DFT results

crystal & symmetry & theory & result \\
\hline
full-Heusler Co2GaZr & - & DFT-PBEsol & density 8.695 g/cm³; mean distance to the nearest neighbour 2.586 Å; lattice constant a 5.972 Å; mean distance from the Co site to its 8 nearest neighbours 2.586 Å \\
CoGaNiV & F-43m, No. 216 & PBEsol+DMFT & largest lasting moment of a d shell in the paramagnet 0.483 μB; largest instantaneous moment of a d shell 1.892 μB; mass enhancement of the quasiparticles 1.651 \\